First-principles data

compound	space group	method	B0 [GPa]
MgEr2Se4 spinel	-	r2SCAN+rVV10	60
intermetallic Mg3Au2Sn	P4/mmm, no. 123	r2SCAN	70